1. AlTiCN [P4/mmm]: PET-OMat-S (machine-learned potential) (remark: without LO-TO splitting) top zone-centre optical mode 595 1/cm
2. BiPb [R-3m]: DFT-PBEsol (remark: without LO-TO splitting) top zone-centre optical mode 74 1/cm
3. LaScO₃ (lanthanum scandate) [P3m1]: DFT-PBE (remark: without LO-TO splitting) top zone-centre optical mode 566 1/cm
4. AgCuO [Cmme], at 2.5 GPa: DFT-PBEsol (remark: without LO-TO splitting) top zone-centre optical mode 670 1/cm